First-principles data

When As2 In6 N1 P1 Sb2 (space group Cm, no. 8) is calculated with DFT (r2SCAN), the energy of mixing from In3PAsSb and In3NAsSb in the Cm structure is 1.982 meV/atom.